DFT results

AgIn6Ga2 (space group C2/m); r2SCAN; per-atom electron population of the occupied Ga(4s) states 1.3; DOS-weighted average of E − EF over occupied Ga 4s states -5.69 eV; per-atom electron population of the occupied Ga(4p) states 2.1; DOS-weighted average of E − EF over occupied Ga 4p states -3.60 eV
KLuZnS3 (space group Cmcm); r2SCAN shifted to the HSE06 gap; direct-transition absorption onset at α = 1 × 10⁴ cm⁻¹ 3.87 eV; calculated absorption edge offset above Eg 0.14 eV; direct-transition absorption onset at α = 10 × 10⁴ cm⁻¹ 4.48 eV; α_direct at λ = 589 nm 0.00 per μm; ideal PCE at 0.5 μm absorber thickness (direct transitions only) 0.1 %